Computed values

* amorphous Ga2O3, Ga atom (bonded to 4 O; 2.99 Å from the defect) at interstitial H (charge -1; as H on metal; nearest metals Ga at 1.6 Å, Ga at 2.5 Å, Ga at 3.0 Å, Ga at 3.2 Å and Ga at 3.3 Å): LAK on r2SCAN geometries (remark: such values missed their lab check; a learned potential made the glass; usually not the lowest form at this charge; includes a lasting rearrangement of the glass) C_Q (e²qQ/h) of ⁷¹Ga 12.9 MHz
* amorphous In-Ga-O with In:Ga = 1:2, Ga atom (neighbours O at 1.84, 1.90 and 1.94 Å; H at 1.53 Å; nearest metal Ga at 3.02 Å; 1.53 Å from the defect) at an O vacancy holding one H (charge -1; as H on metal; the missing O was bonded to 3 Ga; nearest metals Ga at 1.6 Å, In at 2.2 Å, Ga at 2.3 Å, Ga at 2.9 Å and Ga at 3.4 Å): LAK on r2SCAN geometries (remark: such values missed their lab check; a learned potential made the glass; metals trap two of the electrons, and in HSE06 such forms are almost never as stable as charge +1) C_Q (e²qQ/h) of ⁷¹Ga 26.1 MHz, asymmetry parameter η of the electric field gradient tensor 0.64
* amorphous Ga-Zn oxide (Ga:Zn = 5:1), Ga atom (neighbours O at 1.87, 1.88, 1.90 and 1.92 Å; nearest metal Ga at 2.94 Å; 2.16 Å from the defect) at an O vacancy (charge +2; the missing O was bonded to 3 Ga; nearest metals Ga at 1.9 Å, Ga at 2.2 Å, Ga at 2.3 Å, Ga at 3.0 Å and Ga at 3.5 Å): r2SCAN meta-GGA (remark: such values missed their lab check; a learned potential made the glass) C_Q (e²qQ/h) of ⁷¹Ga 30.9 MHz, asymmetry parameter η of the electric field gradient tensor 0.12
* amorphous 1:3:6 indium-gallium-zinc oxide, Ga atom (bonded to 4 O; 2.39 Å from the defect) at interstitial H (charge -1; as a hydroxyl; nearest metals Zn at 2.2 Å, Zn at 2.4 Å, Ga at 2.4 Å, Zn at 2.7 Å and Zn at 2.8 Å): r2SCAN meta-GGA (remark: such values missed their lab check; a learned potential made the glass; metals trap two of the electrons, and in HSE06 such forms are almost never as stable as charge +1; includes a lasting rearrangement of the glass) C_Q (e²qQ/h) of ⁷¹Ga 18.2 MHz, asymmetry parameter η of the electric field gradient tensor 0.62
* low-density amorphous InGaZnO<sub>4</sub> (5.53 g/cm³), Ga atom (bonded to 4 O; 3.80 Å from the defect) at interstitial H (charge +1; as a hydroxyl; nearest metals In at 2.7 Å, In at 2.8 Å, In at 3.0 Å, Ga at 3.2 Å and Ga at 3.3 Å): LAK on r2SCAN geometries (remark: such values missed their lab check; a learned potential made the glass; includes a lasting rearrangement of the glass) C_Q (e²qQ/h) of ⁷¹Ga 14.5 MHz
* amorphous Ga-Zn-O with Ga:Zn = 1:1, Ga atom (bonded to 4 O at 1.82 to 1.88 Å) (the 2nd highest in coupling of 3 such), pristine, quenched model 5: r2SCAN with semicore states (remark: such values missed their lab check; a learned potential made the glass) C_Q (e²qQ/h) of ⁷¹Ga 8.8 MHz
* amorphous 1:4:1 indium-gallium-zinc oxide, Ga atom (bonded to 4 O; 3.54 Å from the defect) at an O vacancy holding one H (charge +1; as H on metal; the missing O was bonded to 1 In and 3 Ga; nearest metals Ga at 1.9 Å, Ga at 2.1 Å, Ga at 2.5 Å, In at 2.5 Å and Ga at 3.2 Å): r2SCAN meta-GGA (remark: such values missed their lab check; a learned potential made the glass) C_Q (e²qQ/h) of ⁷¹Ga 13.6 MHz, asymmetry parameter η of the electric field gradient tensor 0.72
* amorphous Ga-Zn-O with Ga:Zn = 2:1, Ga atom (neighbours O at 1.89, 1.90, 2.08 and 2.12 Å; H at 1.63 Å; nearest metal Ga at 2.96 Å; 1.63 Å from the defect) at an O vacancy holding one H (charge -1; as H on metal; the missing O was bonded to 2 Ga and 1 Zn; nearest metals Ga at 1.6 Å, Zn at 1.8 Å, Ga at 3.1 Å, Zn at 3.4 Å and Ga at 3.5 Å): HSE06 on r2SCAN geometries (remark: such values missed their lab check; a learned potential made the glass; metals trap two of the electrons) C_Q (e²qQ/h) of ⁷¹Ga -24.1 MHz, asymmetry parameter η of the electric field gradient tensor 0.39
* amorphous 4:1:1 indium-gallium-zinc oxide, Ga atom (bonded to 4 O at 1.84 to 1.90 Å), pristine, quenched model 6: r2SCAN with semicore states (remark: such values missed their lab check; a learned potential made the glass) C_Q (e²qQ/h) of ⁷¹Ga 19.7 MHz
* amorphous In-Ga-O with In:Ga = 1:1, Ga atom (bonded to 4 O; to 5 O without the defect; 2.94 Å from the defect) at an O vacancy (charge +2; the missing O was bonded to 1 In and 2 Ga; nearest metals Ga at 1.7 Å, Ga at 1.8 Å, In at 2.1 Å, Ga at 2.9 Å and Ga at 3.2 Å): HSE06 on r2SCAN geometries (remark: such values missed their lab check; a learned potential made the glass; includes a lasting rearrangement of the glass) C_Q (e²qQ/h) of ⁷¹Ga 15.7 MHz
* amorphous 1:2:1 indium-gallium-zinc oxide, Ga atom (bonded to 4 O at 1.80 to 1.94 Å), pristine, quenched model 6: r2SCAN with semicore states (remark: such values missed their lab check; a learned potential made the glass) C_Q (e²qQ/h) of ⁷¹Ga -23.4 MHz
* amorphous In-Ga-O with In:Ga = 2:1, Ga atom (bonded to 4 O; 3.46 Å from the defect) at an O vacancy holding two H (charge +2; as one H on metal and a hydroxyl; the missing O was bonded to 1 In and 2 Ga; nearest metals Ga at 2.0 Å, Ga at 2.1 Å, In at 2.4 Å, In at 3.0 Å and Ga at 3.7 Å): r2SCAN meta-GGA (remark: such values missed their lab check; a learned potential made the glass) C_Q (e²qQ/h) of ⁷¹Ga -17.6 MHz, asymmetry parameter η of the electric field gradient tensor 0.86
* amorphous Ga-Zn-O with Ga:Zn = 1:2, Ga atom (bonded to 4 O; to 5 O without the defect; 3.43 Å from the defect) at an O vacancy holding one H (charge -1; as H on metal; the missing O was bonded to 1 Ga and 2 Zn; nearest metals Zn at 1.3 Å, Zn at 2.0 Å, Ga at 2.7 Å, Ga at 3.2 Å and Ga at 3.4 Å): r2SCAN meta-GGA (remark: such values missed their lab check; a learned potential made the glass; metals trap two of the electrons, and in HSE06 such forms are almost never as stable as charge +1; the sign means little, as η is near 1) C_Q (e²qQ/h) of ⁷¹Ga 28.9 MHz, asymmetry parameter η of the electric field gradient tensor 0.98
* amorphous 10:1:1 indium-gallium-zinc oxide, Ga atom (bonded to 5 O; 3.65 Å from the defect) at interstitial H (charge -1; as H on metal; nearest metals In at 1.7 Å, In at 2.0 Å, In at 3.1 Å, In at 3.5 Å and Ga at 3.7 Å): HSE06 on r2SCAN geometries (remark: such values missed their lab check; a learned potential made the glass; usually not the lowest form at this charge) C_Q (e²qQ/h) of ⁷¹Ga 21.5 MHz
* amorphous 2:3:1 indium-gallium-zinc oxide, Ga atom (bonded to 4 O; 3.90 Å from the defect) at an O vacancy (charge 0; the missing O was bonded to 2 Ga and 1 Zn; nearest metals Ga at 0.9 Å, Ga at 2.0 Å, Zn at 2.2 Å, Zn at 2.9 Å and Ga at 3.2 Å): r2SCAN meta-GGA (remark: such values missed their lab check; a learned potential made the glass; includes a lasting rearrangement of the glass) C_Q (e²qQ/h) of ⁷¹Ga -15.2 MHz, asymmetry parameter η of the electric field gradient tensor 0.07
* amorphous Ga-Zn-O with Ga:Zn = 1:5, Ga atom (bonded to 4 O; 3.61 Å from the defect) at an O vacancy (charge 0; the missing O was bonded to 4 Zn; nearest metals Zn at 1.5 Å, Zn at 1.7 Å, Zn at 2.4 Å, Zn at 2.9 Å and Zn at 3.0 Å): r2SCAN meta-GGA (remark: such values missed their lab check; a learned potential made the glass; includes a lasting rearrangement of the glass) C_Q (e²qQ/h) of ⁷¹Ga 12.7 MHz, asymmetry parameter η of the electric field gradient tensor 0.47
* amorphous 3:2:1 indium-gallium-zinc oxide, Ga atom (bonded to 4 O; 3.72 Å from the defect) at interstitial H (charge -1; as a hydroxyl; nearest metals Ga at 2.3 Å, Zn at 2.6 Å, In at 2.7 Å, Ga at 2.7 Å and Ga at 3.0 Å): r2SCAN meta-GGA (remark: such values missed their lab check; a learned potential made the glass; it may ionize in a larger cell; metals trap two of the electrons, and in HSE06 such forms are almost never as stable as charge +1) C_Q (e²qQ/h) of ⁷¹Ga 23.6 MHz, asymmetry parameter η of the electric field gradient tensor 0.59
* amorphous In-Ga-Zn oxide (In:Ga:Zn = 2:1:2), Ga atom (bonded to 5 O; 3.45 Å from the defect) at interstitial H (charge +1; as a hydroxyl; nearest metals Zn at 2.5 Å, Zn at 2.5 Å, Ga at 2.5 Å, In at 2.7 Å and In at 3.2 Å): HSE06 on r2SCAN geometries (remark: such values missed their lab check; a learned potential made the glass; the sign means little, as η is near 1) C_Q (e²qQ/h) of ⁷¹Ga -9.1 MHz
* amorphous 1:3:2 indium-gallium-zinc oxide, Ga atom (bonded to 4 O; 3.13 Å from the defect) at an O vacancy holding two H (charge +2; as one H on metal and a hydroxyl; the missing O was bonded to 1 Ga and 3 Zn; nearest metals Zn at 1.8 Å, Zn at 1.9 Å, Ga at 2.2 Å, Zn at 2.9 Å and Ga at 3.3 Å): r2SCAN meta-GGA (remark: such values missed their lab check; a learned potential made the glass) C_Q (e²qQ/h) of ⁷¹Ga -19.9 MHz, asymmetry parameter η of the electric field gradient tensor 0.85
* amorphous 1:1:2 indium-gallium-zinc oxide, Ga atom (bonded to 4 O at 1.81 to 1.88 Å), pristine, quenched model 7: LAK on r2SCAN geometries (remark: such values missed their lab check; a learned potential made the glass) C_Q (e²qQ/h) of ⁷¹Ga -7.8 MHz
* amorphous In-Ga oxide (In:Ga = 1:5), Ga atom (bonded to 4 O; 3.60 Å from the defect) at interstitial H (charge -1; as H on metal; nearest metals Ga at 1.5 Å, In at 2.3 Å, Ga at 2.3 Å, Ga at 3.5 Å and Ga at 3.5 Å): HSE06 on r2SCAN geometries (remark: such values missed their lab check; a learned potential made the glass; usually not the lowest form at this charge; includes a lasting rearrangement of the glass) C_Q (e²qQ/h) of ⁷¹Ga 27.3 MHz
* amorphous In-Ga-Zn oxide (In:Ga:Zn = 2:1:1), Ga atom (bonded to 4 O; 3.04 Å from the defect) at an O vacancy (charge +2; the missing O was bonded to 1 In, 2 Ga and 1 Zn; nearest metals Ga at 2.1 Å, Ga at 2.3 Å, In at 2.7 Å, Ga at 3.0 Å and Zn at 3.0 Å): HSE06 on r2SCAN geometries (remark: such values missed their lab check; a learned potential made the glass; includes a lasting rearrangement of the glass) C_Q (e²qQ/h) of ⁷¹Ga 21.7 MHz
* amorphous In-Ga-Zn oxide (In:Ga:Zn = 5:1:3), Ga atom (with a share of the trapped electrons; neighbours O at 1.81, 1.86 and 1.89 Å; nearest metal In at 2.66 Å; 2.52 Å from the defect) at an O vacancy holding one H (charge -1; as H on metal; the missing O was bonded to 1 In, 1 Ga and 1 Zn; nearest metals Zn at 1.5 Å, In at 2.1 Å, Ga at 2.5 Å, Zn at 3.3 Å and Zn at 3.4 Å): HSE06 on r2SCAN geometries (remark: such values missed their lab check; a learned potential made the glass; it may ionize in a larger cell; metals trap two of the electrons, and in HSE06 such forms are almost never as stable as charge +1) C_Q (e²qQ/h) of ⁷¹Ga -15.4 MHz, asymmetry parameter η of the electric field gradient tensor 0.73
* amorphous In-Ga-O with In:Ga = 3:1, Ga atom (bonded to 4 O; 3.72 Å from the defect) at an O vacancy (charge 0; the missing O was bonded to 3 In and 1 Ga; nearest metals Ga at 1.6 Å, In at 2.0 Å, In at 2.3 Å, In at 2.7 Å and Ga at 3.4 Å): LAK on r2SCAN geometries (remark: such values missed their lab check; a learned potential made the glass; it may ionize in a larger cell; the sign means little, as η is near 1) C_Q (e²qQ/h) of ⁷¹Ga -9.5 MHz